Computed values

r²SCAN run on In2GaAlSe6 (001) surface (C2/c), 10.5 Å film finished: IP = 6.2 eV
r²SCAN run on CrPS3Te (C2/m), free-standing 2D crystal, 1 layer finished: IP = 6.1 eV
r²SCAN run on KAgC2 (110) surface (P4/mmm), 9.0 Å film finished: IP = 5.3 eV
HISS+SOC run on Ga4AlP3As2 (11-20) surface (R3m), 5.9 Å film finished: IP = 6.0 eV
HSE run on InSiTe3, Ga substituting for In in a sheet, 1 in 6 finished: IP = 5.7 eV
HSEsol run on silicon monophosphide, germanium-for-silicon substitution in a sheet, 1 in 32 finished: IP = 6.5 eV
HSE run on Na2TiO3 (001) surface (C2/c), 5.0 Å film finished: IP = 5.7 eV
HSE run on CdHg3ZnSe5 (100) surface (Imm2), 8.5 Å film finished: IP = 5.9 eV
r²SCAN+D3(BJ)+SOC run on SrTeF6 (010) surface (C2/m), 9.5 Å film finished: IP = 6.5 eV
r²SCAN+D3(BJ)-ATM run on Sc4GeO8 (C2/m), (100) surface, 15.1 Å film finished: IP = 8.2 eV
r²SCAN run on MgZrN2 (101) surface (I41/amd), 4.0 Å film finished: IP = 4.4 eV
r²SCAN+rVV10 run on Cu2HfS2Se (001) surface (C2/m), 13.3 Å film finished: IP = 4.6 eV
GGA-PBEsol run on SrZnOTe (100) surface (Cmc21), 6.4 Å film finished: IP = 4.9 eV
r²SCAN run on GaAl4PAs4 (100) surface (Imm2), 6.0 Å film finished: IP = 5.6 eV
rev-vdW-DF2 run on GeSb2Se4 (R3m), free-standing 2D crystal, 1 layer (remark: doubtful) finished: IP = 5.8 eV
r²SCAN run on PbBiO2Cl (Cmcm), (110) surface, 15.3 Å film finished: IP = 5.6 eV